DFT results

| Compound | Space group | System | Theory | Result |
|---|---|---|---|---|
| manganese nickel phosphide MnNiP | P-62m | +2.4% biaxial strain in the (10-10) plane | PET-OMat-S (machine-learned potential) | E_strain 9.015 meV/atom; half-trace of the in-plane stress tensor (compression negative) 5.023 GPa |
| ordered Mg0.25Zn0.75O | P3m1 | +1.6% uniaxial strain along [1-100] | rigid-ion Morse (force field) | E_strain 0.916 meV/atom; σ_uniaxial (tensile > 0) 1.579 GPa |